Calculated properties

With PBEsol on HSE06 geometries, we obtain for N incorporated on the O sublattice adjacent to N incorporated on the O sublattice (N(O)–N(O)) in baddeleyite (ZrO2) (charge +3, spin 1/2, on the O site with 3 Zr at a mean 2.09 Å and the O site with 3 Zr at a mean 2.09 Å, about C1 symmetry, nucleus: Zr with 6 O at 2.04 to 2.26 Å and 1 N at 2.49 Å, 2.49 Å from the atom with the most spin) a quadrupole interaction constant eQV_zz/h for zirconium-91 of -50.9 MHz and a Voronoi spin population of the atom of 0.026 electrons.

With RPBE//r²SCAN+rVV10, we obtain for the reaction 1/2 Cl2(g) → Cl(surface) on initially bare InP(110), after adsorbing 10.9 Cl per nm² (1.47 nm² cell) (remark: r2SCAN+rVV10 missed its lab check on metals; a rebuilt layer, which a real surface needn't reach) a ΔEr averaged over coverage from 0 to this value of -1.30 eV and a mean differential reaction energy over the coverage step from 8.2 per nm² to this coverage of -1.17 eV.

Calculations on Si incorporated on the Ga sublattice adjacent to Zn incorporated on the Ga sublattice (Si(Ga)–Zn(Ga)) in wurtzite GaN [P63mc] (net charge 0 e) with r²SCAN yield a net atomic charge from Bader analysis for one Ga atom 3.6 Å from the center of the defect of 1.62 e and a mean Bader charge per atom for 3 Ga atoms lying 4.2 Å from the defect center of 1.61 e.

Calculations on one impact of a neutral 35 eV Ar atom on Si0.5Ge0.5(100)-2×1 passivated with one chlorine atom per dimer atom (perpendicular incidence, target point 0.1 Å from the highest Si, line 0.64 Å from Cl lying 1.9 Å above the top and 0.10 Å from Si lying at the top, substrate at 0 K, snapshot at the projectile's force maximum) with RPBE on r²SCAN geometries (remark: not checked against measurements; one trajectory, not a mean) yield a P.E. w.r.t. the resting slab and a non-interacting projectile of 15.64 eV.